DFT results

With DFT (PBEsol), we obtain for Au3MnTi4 (P4/mmm) an electronic density of states near the Fermi level (within about 0.2 eV) of 0.911 states/eV per atom, a DOS spin polarization near EF of -2.72 % and a largest local spin magnetic moment μ_spin of 0.241 μ_B.
Calculations on Y2Au6Al (C2/m) with SCAN yield an electronic density of states near the Fermi level (within about 0.2 eV) of 0.351 states/eV per atom.